Simulation summary

Crystal	Space group	Theory	Result
Mn-Au-Ag compound MnAu2Ag6	No. 12	SevenNet-l3i5 (machine-learned potential)	GH 19.97 GPa; Hill-averaged Young's modulus 56.25 GPa; Hill-averaged Poisson ratio 0.408; vL (polycrystal) 3.366 km s⁻¹; polycrystalline transverse sound velocity 1.325 km s⁻¹; ΘD (elastic) 171.3 K
TiSiC2	No. 156	DFT (r2SCAN)	directional harmonic mean hole mass ⟨1/mh*⟩⁻¹ 0.394 m₀